{"compound": "Nb₂V₂Si₃", "space_group": "C2/m", "method": "MACE-MPA-0 (machine-learned potential)", "formation energy from the elements [eV per atom]": -0.39}
{"compound": "Mg₇S₅Se₂", "space_group": "R-3m", "system": "(0001) plane strained biaxially by -2.4%", "method": "DFT-LDA", "hole eff. mass (directional harmonic avg.) [m0]": 0.488}
{"compound": "MgAl2O4 spinel", "space_group": "Fd-3m", "method": "r2SCAN-L", "median optical transition energy [eV]": 13.28}
{"compound": "C2H2Cl4", "space_group": "P21/c", "system": "at 1 GPa", "method": "rVV10", "remark": "without LO-TO splitting", "highest-frequency Γ mode without LO–TO splitting [cm⁻¹]": 3032}
{"compound": "CeRu2BP", "space_group": "Cmcm", "method": "PBEsol+U+SOC", "D(E) averaged from about 0.2 eV below to about 0.2 eV above E_F [states/eV per atom]": 1.116}
{"compound": "Ca₂GeAs₂", "space_group": "Cmc2₁", "system": "lattice fixed to that of Ca₂GeP₂", "method": "PBEsol+D3(BJ)", "remark": "doubtful: the gap is so narrow that the bands may be crossed or inverted", "calculated band gap [eV]": 0.06}
{"compound": "Co₂Sn₃", "space_group": "P6₃/mmc", "method": "PET-OMat-S (machine-learned potential)", "C44 [GPa]": 62.68, "VRH Poisson's ratio": 0.324, "v_L (polycrystal) [km/s]": 4.200, "v_t (polycrystal) [km/s]": 2.143, "elastic Debye temperature θ_D [K]": 268.5}
{"compound": "CO₂", "space_group": "R-3c", "system": "external pressure of 2 GPa", "method": "r2SCAN+D3(BJ)", "lowest q = 0 optical phonon frequency ν_opt (minus sign if imaginary) [cm⁻¹]": 45.18}